First-principles data

r2SCAN+rVV10 gives orthorhombic Na₃SnBi₂ intermetallic (Fmm2) a reflectance contrast between polarisations at 1064 nm of 34 points.
r2SCAN+rVV10 gives Tm5S7 (C2/m) a reflectance contrast between polarisations at 1064 nm of 52 points.